LiF(100) facet, reaction Li* + THF(g) → Li(THF)* at a top Li atom (originally bonded to 5 F), cell area 1.18 nm² by HSE06-D3(BJ)//r²SCAN+rVV10 (remark: not checked against measurements) => reaction energy of the ligand's uptake -0.66 eV
H-terminated Si(100)-(2×1) with one H per dimer atom, reaction Si-H* + BCl3 → Si-Cl* + BHCl2 (ligand's swap with surface hydrogen), simulation cell of area 1.18 nm² by r²SCAN+rVV10 => surface-normal dipole of the simulation cell at the TS minus that of the surface before reaction (positive outwards) -0.39 e Å, Hirshfeld partial charge of the reacting Si at the TS 0.14 e, Hirshfeld partial charge of the reacting H at the TS -0.07 e, Hirshfeld partial charge of the reacting B at the TS 0.07 e, Hirshfeld partial charge of the reacting Cl at the TS -0.04 e, change in outward dipole moment per cell from the pre-reaction to the post-reaction surface (any gaseous product removed) -0.13 e Å
h-BN, Al_B–Be_B, at the measured lattice, charge +1, spin 1, about C1 symmetry, nucleus: B with 3 N at 1.42 to 1.44 Å, 3.18 Å from the atom with the most spin by DD-PBE0 on HSE06 geometries => ¹¹B Fermi contact term A_iso -11.6 MHz, A_dip(¹¹B) (A∥ = A_iso + 2A_dip) -1.90 MHz, ¹¹B quadrupolar coupling constant CQ 3.73 MHz, ∫(ρ↑ − ρ↓) dV over the atom's Voronoi cell -0.025 electrons
gas-phase protolysis TaH3Cp2 + HBr → TaH2Cp2Br + H2 by transition-state theory with Eckart tunneling on PBE0-D3(BJ)//ωB97X-D3(BJ) (remark: the same calculation in ωB97M-V missed its lab check on rates) => log₁₀ of the rate coefficient in cm³ molecule⁻¹ s⁻¹ at 100 °C in the high-pressure limit -19.6, log₁₀ of the rate coefficient in cm³ molecule⁻¹ s⁻¹ at 200 °C in the high-pressure limit -18.1, log₁₀ of the rate coefficient in cm³ molecule⁻¹ s⁻¹ at 300 °C in the high-pressure limit -17.0, log₁₀ of the rate coefficient in cm³ molecule⁻¹ s⁻¹ at 400 °C in the high-pressure limit -16.3
alpha-GaN, As_N–B_Ga, charge +1, Cs symmetry, local vibrational mode: the 2nd highest of 7 by r²SCAN => fractional contribution of the defect's boron atom to the kinetic energy of the mode 0.55, KE(N)/KE(mode) for N at 1.58 Å from defect B (higher ratio of 2 such atoms) 0.14, fraction of the mode's kinetic energy on an N atom 1.58 Å from the defect's B (smaller fraction of 2 such atoms) 0.12, mode kinetic energy fraction on N at 1.57 Å from the defect's B 0.05, angle of the mode eigenvector to the crystallographic c axis at the defect's boron atom 30 °
single hafnium atom on the (211) face of tungsten by transition-state theory on RPBE with PBEsol's prefactor (remark: the same calculation in r2SCAN+rVV10 missed its lab check on barriers) => Γ_hop per path in the second easiest direction at 25 °C 1.2e-32 s⁻¹, Γ_hop per path in the second easiest direction at 100 °C 1e-23 s⁻¹, Γ_hop per path in the second easiest direction at 250 °C 1.5e-13 s⁻¹, Γ_hop per path in the second easiest direction at 400 °C 6.6e-08 s⁻¹
a single Ir adatom on V(110) by PBEsol (remark: the same calculation in r2SCAN+rVV10 missed its lab check on metal adatoms) => atomic adsorption energy with respect to the isolated atom (negative means binding) -8.790 eV
the reactant complex of the gas-phase ligand exchange WO(C2H5)F3 + Zn(C2H5)2 → WO(C2H5)2F2 + Zn(C2H5)F, singlet by PW6B95-D3(BJ)//ωB97X-D3(BJ) (remark: not checked against measurements) => enthalpy relative to the separated reactants at 298 K -24.1 kJ mol⁻¹
hexagonal La₂O₃ (#164), Fe_La center, charge +3, spin 2, about C1 symmetry, nucleus: La with 7 O at 2.32 to 2.79 Å, 3.44 Å from the atom with the most spin by PBEsol on HSE06 geometries (remark: this charge is never the stable one; a lower, rearranged state exists; not a gapped ground state in this method) => ∫(ρ↑ − ρ↓) dV over the atom's Voronoi cell 0.009 electrons
β-Ga2O3 (C2/m), Tc on Ga's site, charge +2, spin 1, on the Ga site with 6 O at a mean 2.00 Å, about C1 symmetry, nucleus: Ga with 4 O at 1.82 to 1.87 Å, 3.39 Å from the atom with the most spin by HSE06 (remark: the isotropic part lacks core polarization) => principal value of A(⁶⁹Ga) closest to zero 18.1 MHz, middle principal value of A(⁶⁹Ga) by magnitude 18.4 MHz, gallium-69 hyperfine parameter along the principal axis of strongest coupling 24.2 MHz
β-Si₃N₄ (#176), C_Si–Hf_Si, lowest-energy configuration for each charge state by DD-r²SCAN (remark: not checked against measurements) => acceptor level (-1/0) above Ev 3.97 eV, ∂(ε(0/-1) − E_VBM)/∂P 8 meV/GPa, ∂(E_CBM − ε(0/-1))/∂P 6 meV/GPa
amorphous In-Ga-Zn oxide (In:Ga:Zn = 3:1:1), Ga atom (bonded to 5 O; to 4 O without the defect; 2.74 Å from the defect) at interstitial H (charge -1; as a hydroxyl; nearest metals Ga at 2.5 Å, In at 2.7 Å, Ga at 2.7 Å, In at 2.9 Å and Ga at 3.1 Å) by HSE06 on r²SCAN geometries (remark: such values missed their lab check; a learned potential made the glass; it may ionize in a larger cell; metals trap two of the electrons, and in HSE06 such forms are almost never as stable as charge +1; includes a lasting rearrangement of the glass) => ⁷¹Ga quadrupolar coupling constant C_Q 19.9 MHz
amorphous GaZnO_x (Ga/Zn = 1/5), H atom (neighbours Zn at 1.68 Å (which has 3 O), Zn at 1.68 Å (3 O); nearest O at 2.83 and 2.91 Å) at an O vacancy holding one H (charge 0; as H on metal; the missing O was bonded to 4 Zn; nearest metals Zn at 2.0 Å, Zn at 2.0 Å, Zn at 2.1 Å, Zn at 2.3 Å and Zn at 3.5 Å) by LAK on r²SCAN geometries (remark: a learned potential made the glass; it may ionize in a larger cell; this form is never the stable one in HSE06) => s-channel spin population in the atom's projector augmented-wave sphere 0.017 electrons
polar Pca2₁ Hf₀.₅Zr₀.₅O₂ with cation-site Al and anion-site F fractions of 6.25% and 3.12% respectively, zero stress, one Hf₁₅Zr₁₅Al₂O₆₂F₂ SQS supercell, coherent switching path through the t-phase by r²SCAN+rVV10 (remark: not checked against measurements; the tetragonal structure is distorted) => ferroelectric switching barrier 58.8 meV per formula unit, E_reversed − E_initial (dopants fixed in place) 24.4 meV per formula unit, spontaneous polarisation along c, taken as half the switched charge 47.5 μC/cm²
surface step Al(CH₃)₃Cl* + TiCl₃* → Al(CH₃)₂Cl* + Ti(CH₃)Cl₃* on the aluminum-terminated (110) face of Al₃Ti by r²SCAN+rVV10//rev-vdW-DF2 (remark: the same calculation in rev-vdW-DF2 missed its lab check; may include the slab's own magnetism; the path's real top is probably higher; only an estimate, as no saddle converged) => E_act vs. separately adsorbed reactants 0.11 eV
HF₂⁻ + NH₄⁺ cleavage of the B-O bond, borosilicate glass cluster model B(OH)F-OSi(OH)₃, in water, explicit solvation by 3 extra waters, 1 molar etchant in preassociated form, associative channel, distinct from the lowest channel identified by r²SCAN-D4/SMD//B3LYP-D4 (remark: this method missed its lab check) => largest free energy barrier at 25 °C measured from the reactants or any preceding minimum 49.9 kJ mol⁻¹